Calculated properties

crystal; space group; system; theory; remark; result
Ni5CoFe2; Pbam, #55; V(Ni)^{0} (site 3 of 3), 32-atom cell, from the pure elements; DFT (PBEsol); -; E_f 1.99 eV
Sn4Ti6Zr; C2/m, #12; Al(Sn) (12-fold site), 1 in 12; DFT (PBEsol); -; density of states N(E) averaged over approximately EF ± 0.4 eV 1.067 states/eV per atom
Cu5Rh2; P-1, #2; Pt(Cu) (next to 8 Cu and 4 Rh), 1 in 20; DFT (r2SCAN); -; substitutional energy -0.30 eV
WY3O7; C2221, #20; S(O) (site 2 of 5), 1 in 28; DFT (r2SCAN); -; density of states N(E) averaged over approximately EF ± 0.4 eV 0.035 states/eV per atom
Sc2SbSe; R-3m, #166; Mo(Sc), 1 in 14; hybrid DFT (HSE06); -; density of states N(E) averaged over approximately EF ± 0.4 eV 0.329 states/eV per atom
SrSbAsO6 (11-20) surface; P312, #149; 5.1 Å film; HSEsol; -; calculated bandgap energy 4.48 eV
Ga2Ag2STe3; C2, #5; -; OFR2; -; volume per atom 27.4 Å^3/atom
Zn4Cd3O7; Cm, #8; Cd(Zn)^{0} (site 1 of 4), 28-atom cell, from the pure elements; DFT (PBEsol); -; E_f 1.04 eV
Cs2MgBr4; I4/mmm; -; hybrid DFT (HSE06); -; volume per atom 37.6 Å^3/atom
NaKRbSb; F-43m, #216; -; HISS; -; electron effective mass 0.14 m₀
Ti2GeN; P63/mmc, #194; W(Ti), 1 in 16; HSE12s; -; density of states N(E) averaged over approximately EF ± 0.4 eV 0.442 states/eV per atom
Zn2Mg2S3Se; R3m, #160; In(Zn) (next to 4 S), 1 in 8; DFT (r2SCAN); doubtful: the moment doesn't fit the electron count, so bands are partly filled on this k-mesh; "total spin moment ms of the cell 0.706 μ_B; highest spin moment of any atom 0.154 μ_B"